Calculations on a neutral Co-on-Ni antisite in CuCoNiS4 in Imma (28-atom cell) with r2SCAN yield a mean outward shift of the defect site's first shell of neighbours of -0.019 Å and a largest shift of a host atom of 0.021 Å.